{"compound": "non-crystalline InGaZnO4 formed by cooling at 3 kelvin per picosecond", "system": "O atom (neighbours Ga at 1.82 Å (which has 4 O), Zn at 1.89 Å (3 O), In at 2.23 Å (6 O); 2.67 Å from the defect) at an O vacancy (charge 0; the missing O was bonded to 1 Ga and 2 Zn; nearest metals Zn at 1.5 Å, Ga at 1.7 Å, Zn at 1.9 Å, Zn at 3.2 Å and Zn at 3.5 Å), 1 eV broadening, energy scale calibrated to ZnO's measured peak", "method": "r²SCAN with half a core hole", "remark": "such values missed their lab check; a learned potential made the glass", "photon energy at which the O K-edge absorption cross section first reaches 0.25 Mb [eV]": 531.67, "centre of gravity of the oxygen K-edge X-ray absorption spectrum over 528–548 eV [eV]": 538.85, "O K-edge NEXAFS peak position (1st of 2) [eV]": 534.3, "O K-edge XAS peak position (peak 2 of 2) [eV]": 546.6}
{"compound": "low quartz (SiO2)", "system": "defect pair of hafnium on the silicon site and a hydrogen interstitial, charge -1, C1 symmetry, local vibrational mode: the 3rd highest of 4, in a phonon gap", "method": "r2SCAN meta-GGA", "fractional contribution of the defect's hydrogen atom to the kinetic energy of the mode": 0.70, "fractional contribution to the kinetic energy of the mode from one oxygen atom located 2.16 Å from the defect hydrogen": 0.06, "fractional contribution to the mode kinetic energy from a Si neighbour 1.77 Å away from the H of the defect": 0.04, "inclination to the c axis of the motion of the hydrogen atom in the defect [°]": 35}